Simulation summary

thermal ALD of CuAl2 on Al-terminated θ-CuAl2(001) from [CuI]3, then Al(CH3)2Cl, then H2, doses: 10 Pa for 2 s then 100 Pa for 10 s then 100 Pa for 10 s, with 5 s purges; a mean-field microkinetic model on rev-vdW-DF2 (worse than guessing on published processes) (remark: this model missed its lab check; growth may be false or begin too cold, as the functionals may put it too far downhill; growth from the precursor alone may be false; saturation is unsure, as dense layers rebuild the surface; unlimited, CVD-like growth from an endless supply of gas, off the film's composition, with solid C favoured; not yet steady); net Al growth per cycle (300 °C) 0.29 atoms/nm²; net Cu growth per cycle (300 °C) 0.65 atoms/nm²
Ni(EtCp)2/Al(C₂H₅)₃ thermal ALD of NiAl on Al-terminated NiAl(100), doses: 10 Pa for 2 s then 100 Pa for 10 s, with 5 s purges; a mean-field microkinetic model on RPBE//rev-vdW-DF2 (worse than guessing on published processes) (remark: this model missed its lab check; the model has no sink for the precursor's carbon, so any that stays limits growth; no growth of NiAl; that may be false, as this functional puts deposition too far uphill; not yet steady); net Al growth per cycle (100 °C) 0.049 atoms/nm²; net Ni growth per cycle (100 °C) 0.00 atoms/nm²
thermal ALD of ZrAl3 on Al-terminated D023-ZrAl3(110) from Zr(CH3O)(MeCp)2(CH3), then AlCl3, then H2, doses: 10 Pa for 2 s then 100 Pa for 10 s then 100 Pa for 10 s, with 5 s purges; a mean-field microkinetic model on rev-vdW-DF2 (worse than guessing on published processes) (remark: this model missed its lab check; the model has no sink for the precursor's carbon, so any that stays limits growth; no growth of ZrAl3, with solid ZrC favoured; that may be false, as this functional puts deposition too far uphill); net Al growth per cycle (100 °C) -0.0060 atoms/nm²; net Zr growth per cycle (100 °C) 0.00 atoms/nm²; net Al growth per cycle (200 °C) -0.028 atoms/nm²; net Zr growth per cycle (200 °C) 0.00 atoms/nm²
thermal ALD of Ni2Al3 on Al-terminated Ni2Al3(10-11) from Ni(tmeda)Cl2, then Al(CH3)3, then H2, doses: 10 Pa for 2 s then 100 Pa for 10 s then 100 Pa for 10 s, with 5 s purges, tmeda: tetramethylethylenediamine; a mean-field microkinetic model on rev-vdW-DF2 (worse than guessing on published processes) (remark: this model missed its lab check; the precursor already loosens a ligand as it lands; the model has no sink for the precursor's carbon, so any that stays limits growth; self-limited growth, with solid C favoured); net Al growth per cycle (300 °C) 0.61 atoms/nm²; net Ni growth per cycle (300 °C) 0.51 atoms/nm²
thermal ALD of RuAl on Al/Ru-terminated RuAl(110) from Ru(tmm)(CO)3, then Al(CH3)3, doses: 10 Pa for 2 s then 100 Pa for 10 s, with 5 s purges, tmm: trimethylenemethane; a mean-field microkinetic model on RPBE//rev-vdW-DF2 (worse than guessing on published processes) (remark: this model missed its lab check; the model has no sink for the precursor's carbon, so any that stays limits growth; no growth of RuAl, with solid C favoured; that may be false, as this functional puts deposition too far uphill); net Al growth per cycle (400 °C) 0.00 atoms/nm²; net Ru growth per cycle (400 °C) 0.00 atoms/nm²